zinc-blende gallium phosphide, germanium–vacancy pair moving on the gallium sublattice, path: the lowest for long-range travel, charge -2
functional: r2SCAN
remark: it may have changed its form; not checked against measurements
E_m at -2% biaxial (001) in-plane strain, most favourable orientation: 2.132 eV